With r²SCANh, we obtain for HgZn2CdSSe3 [Cm] (+1.5% biaxial strain in the (001) plane, other dimensions held) a calculated VBM–CBM gap of 1.26 eV.
With PET-OMat-S (machine-learned potential), we obtain for V3WSi2C2 [P3m1] a formation energy per atom of -0.43 eV atom⁻¹.
Calculations on ordered Ba0.8Ca0.2Te [No. 139] with DFT (PBEsol) yield an εs of 16.3.
Calculations on ordered AlAs0.5Sb0.5 [No. 160] with DFT (PBEsol) yield a formation energy per atom of -0.23 eV atom⁻¹.
Calculations on ordered MgSe0.25Te0.75 [No. 121] (under biaxial strain of +0.8% in the (001) plane) with DFT (r2SCAN) yield a minimum optical phonon frequency ω_min at the Γ point (imaginary modes negative) of 64.59 cm⁻¹, an ε∞ (isotropic average) of 4.827, a zero-frequency electronic refractive index (directional average) of 2.197 and a ne − no of -0.003.
Calculations on CsMg4PAs2 [P4/mmm] (+1% biaxial strain in the (100) plane) with vdW-DF3-opt1 yield an E(ε) − E(0) of 1.103 meV per atom and an average in-plane stress (σxx + σyy)/2 (tensile > 0) of 0.704 GPa.
Calculations on Ca2TeCl2 [No. 164] with DFT (r2SCAN) yield an electron effective mass of 0.55 m_e.
Calculations on TiSi3C4 [No. 156] (uniaxially strained by +0.8% along [0001]) with DFT (r2SCAN) yield a minimum optical phonon frequency ω_min at the Γ point (imaginary modes negative) of 116.0 cm⁻¹, a lattice thermal conductivity (κxx + κyy + κzz)/3 at 300 K of 138.0 W/mK, a κL (⊥ c, 300 K) of 180.0 W/mK, a c-axis κ_lat at 300 K of 53.84 W/mK and a κl,avg (300 K, no isotope scattering) of 156.2 W/mK.